Task: estimate the DD-PBE0 on HSE06 geometries result for La on Hf's site next to a vacancy of O in HfO2 (space group Pca21) (charge 0, spin 1/2, on the O site with 3 Hf at a mean 2.10 Å, about C1 symmetry, nucleus: O with 4 Hf at 2.12 to 2.24 Å, 2.17 Å from the atom with the most spin) (remark: the electron may be partly the host's own).
Answer: isotropic ¹⁷O hyperfine coupling a -10.1 MHz, axial ¹⁷O hyperfine coupling b (A∥ = a + 2b) -1.18 MHz, quadrupole coupling eQVzz/h of ¹⁷O -1.46 MHz and net spin on the atom (in its Voronoi cell) 0.009 electrons

Task: estimate the DFT-PBEsol result for the band of the Si-O stretch of OH bonded to Si (mixed with the motion of the slab's own bonds; bend of OH bonded to Si; 5 modes per cell) at the reacting site before the step O-H* + HfCl4 → O-HfCl3* + HCl on amorphous SiO2 with 4.1 OH per nm² (1.5 nm² cell) (remark: such values missed their lab check in r2SCAN+rVV10; one small patch, and a learned potential made the glass).
Answer: harmonic wavenumber (intensity-weighted mean) 954 cm-1

Q: What does r2SCAN+rVV10 give for wurtzite ZnO doped with Na on 8.33% of cation sites and charge-compensated by vacancies on 4.17% of the O sites (fully relaxed, single Zn44Na4O46 SQS) (remark: not checked against measurements)?
A: The electromechanical coupling kt² is 9.2 %.

Q: What does PBEsol ΔSCF on HSE06 geometries give for an Al atom (bonded to 4 O at 1.76 to 1.95 Å and 1 Zr at 3.20 Å; 1.8 Å from the defect's centre; 1.0 Å into the amorphous Al2O3 from the interface) at an O vacancy (charge +1; spin moment 1 μB; 0.5 Å into the amorphous Al2O3 from the interface) in a stack of amorphous ZrO2 on amorphous Al2O3 (remark: atoms' shifts narrowly missed their lab check; one small model of the interface; includes a move of the unpaired electrons, which photoemission may not show; the frozen core made Al's shifts 12% off in test molecules)?
A: The final-state (screening) part of the Al 2p shift (relative to the same atom without the defect) is -0.53 eV.